Simulation summary

- FeAlSn (I4mm), (001) in-plane biaxial strain of +1.5%: LAK (remark: doubtful: the cells may be in different spin or electronic states, so their differences needn't come from the stated change) elastic strain energy -6.905 meV/atom
- ordered MoSe0.25Te1.75 (P3m1), -3.6% (0001) biaxial strain, out-of-plane dimension fixed: LDA elastic strain energy 38.98 meV/atom, average in-plane stress (σxx + σyy)/2 (tensile > 0) -7.879 GPa
- rocksalt yttrium nitride, +1.6% (110) biaxial strain, out-of-plane dimension fixed: PBEsol elastic strain energy 9.399 meV/atom, average in-plane stress (σxx + σyy)/2 (tensile > 0) 6.395 GPa
- BaYAgSe3 (Cmcm), (001) in-plane biaxial strain of -1%: MACE-MPA-0 (machine-learned potential) elastic strain energy 1.666 meV/atom, average in-plane stress (σxx + σyy)/2 (tensile > 0) -0.990 GPa
- Ti2W5 (C2/m), +1.6% uniaxial deformation along [010], cell otherwise fixed: EAM (force field) elastic strain energy 4.885 meV/atom, uniaxial tensile stress (negative in compression) 5.899 GPa
- VRe (P21/m), +4.5% shear, axes [010] and [100]: PET-OMat-S (machine-learned potential) elastic strain energy 11.41 meV/atom, τ_shear 5.698 GPa
- B2PAs (P3m1), (0001) in-plane biaxial strain of +2.4%: PET-OMat-S (machine-learned potential) elastic strain energy 17.05 meV/atom, average in-plane stress (σxx + σyy)/2 (tensile > 0) 8.513 GPa
- Sr2SiGeH12 (R-3m), (0001) in-plane biaxial strain of +2.4%: PBEsol elastic strain energy 2.871 meV/atom, average in-plane stress (σxx + σyy)/2 (tensile > 0) 2.098 GPa
- In6AlP5Sb2 (R3m), (0001) in-plane biaxial strain of +2.4%: PBEsol elastic strain energy 11.03 meV/atom, average in-plane stress (σxx + σyy)/2 (tensile > 0) 2.640 GPa
- Ca2Al2Te5 (P-3m1), -1.6% biaxial strain in the (0001) plane: r2SCAN+D3(BJ) elastic strain energy 4.155 meV/atom, average in-plane stress (σxx + σyy)/2 (tensile > 0) -1.284 GPa
- CdZn2BiSb (P-3m1), -1.5% (0001) biaxial strain, out-of-plane dimension fixed: PET-OMAD-S (machine-learned potential) elastic strain energy 4.111 meV/atom, average in-plane stress (σxx + σyy)/2 (tensile > 0) -1.844 GPa
- rhombohedral molybdenum disulphide, +2.25% shear, axes [11-20] and [0001]: PET-OMat-S+D3(BJ) (machine-learned potential) elastic strain energy 0.369 meV/atom, τ_shear 0.299 GPa
- dimagnesium carbide (Mg2C) (Fm-3m), -2.25% (001) biaxial strain, out-of-plane dimension fixed: PET-MAD-S 1.6 (machine-learned potential) elastic strain energy 12.15 meV/atom, average in-plane stress (σxx + σyy)/2 (tensile > 0) -6.749 GPa
- niobium monosulfide (NbS) (P-6m2), +2% (10-10) biaxial strain, out-of-plane dimension fixed: PET-MAD-S 1.6 (machine-learned potential) elastic strain energy 15.26 meV/atom, average in-plane stress (σxx + σyy)/2 (tensile > 0) 7.292 GPa
- AuIn2 (Fm-3m), (110) in-plane biaxial strain of -1.5%: PBEsol (remark: doubtful) elastic strain energy 1.984 meV/atom
- Sr4Te3S (Pm-3m), +2% uniaxial strain along [001], other dimensions held: PBEsol elastic strain energy 3.459 meV/atom, uniaxial tensile stress (negative in compression) 1.619 GPa
- In5BAs6 (Pm), (001) in-plane biaxial strain of -1%: r2SCAN elastic strain energy 2.149 meV/atom, average in-plane stress (σxx + σyy)/2 (tensile > 0) -1.309 GPa
- CoI3 (C2/m), +0.8% axial strain in the [010] direction: r2SCAN+rVV10 elastic strain energy 0.315 meV/atom, uniaxial tensile stress (negative in compression) 0.449 GPa
- RhSn (Pnma), (100) in-plane biaxial strain of +1.2%: SevenNet-l3i5 (machine-learned potential) (remark: doubtful: it relaxed to a cell whose proportions differ from the given one's by over 8%) elastic strain energy 1.691 meV/atom, average in-plane stress (σxx + σyy)/2 (tensile > 0) 1.191 GPa
- V4ZnAlC2 (P-6m2), +1% axial strain in the [1-100] direction: CHGNet 0.3.0 (machine-learned potential) elastic strain energy 0.579 meV/atom, uniaxial tensile stress (negative in compression) 1.274 GPa
- FeNi2Au (R-3m), (0001) in-plane biaxial strain of -0.75%: CHGNet 0.3.0 (machine-learned potential) elastic strain energy 1.157 meV/atom, average in-plane stress (σxx + σyy)/2 (tensile > 0) -1.929 GPa
- Mg2Ta2O7 (C2/m), -1% axial strain in the [100] direction: PET-MAD-S 1.6 (machine-learned potential) elastic strain energy 0.674 meV/atom, uniaxial tensile stress (negative in compression) -1.597 GPa
- PdNi7Si8 (Cm), (010) in-plane biaxial strain of +1%: MACE-MPA-0 (machine-learned potential) elastic strain energy 0.971 meV/atom, average in-plane stress (σxx + σyy)/2 (tensile > 0) 1.251 GPa
- Cs3RhF6 (C2/m), +2% axial strain in the [010] direction: SevenNet-0 (machine-learned potential) elastic strain energy 0.460 meV/atom, uniaxial tensile stress (negative in compression) 0.324 GPa